DFT results

crystal, symmetry, case, method, remark, theoretical energy gap [eV]
Ag2O6TeZn2, C2/m, -, hybrid DFT (HSE06), -, 2.11
(110)-oriented Ta4TiW5 surface, P4/mmm, 6.8 Å film, r2SCAN+SOC, -, 0.00
AgCo2F8Ni, -, "film with its surfaces parallel to the (010) planes, about 10 Å thick (on the ordered crystal's own axes)", hybrid DFT (HSE06), not the ground state, 0.00
As3CsRb, Fmmm, -, HSE12, -, 1.03